Compound, Functional, Remark, 0 K thermochemical threshold energy [eV]
gas-phase dissociative electron attachment e⁻ + ZnCl(OtBu) → ZnCl⁻ + OtBu, B2GP-PLYP-D3(BJ)//ωB97X-D3(BJ), not checked against measurements, 1.60
the gas-phase ion-pair formation e⁻ + TeH(NMe2) → Te(NMe2)⁺ + H⁻ + e⁻, B2GP-PLYP-D3(BJ)//ωB97X-D3(BJ), not checked against measurements, 9.31
gas-phase dissociative electron attachment e⁻ + Si(NH2)(OMe)3 → Si(OMe)3 + NH2⁻, r2SCAN-D4//ωB97X-D3(BJ), not checked against measurements, 4.08
formation of the AlH2⁺/Cl⁻ ion pair in electron collisions with free AlH2Cl molecules, B2GP-PLYP-D3(BJ)//ωB97X-D3(BJ), not checked against measurements, 8.63